With r2SCAN+rVV10, we obtain for Ba6AsN in C2/m, no. 12 an E_hull of 64 meV per atom, an E_coh of 3.26 eV atom⁻¹, a N(E_F) of 0.17 per eV per atom, a bare electronic specific heat coefficient γ of 3.28 mJ/(mol K²) and a mass per unit volume of 4.18 g/cm^3.